First-principles data

| formula | space group | case | functional | result |
|---|---|---|---|---|
| Ba₂Ag₂Te₃ | C2/m, #12 | - | r²SCAN+rVV10 | volume 34.0 Å³ per atom |
| NiAuIn₂(101̄0) slab | P3̄m1, #164 | spin polarisation off | r2SCAN | surface energy γ 0.85 J m-2 |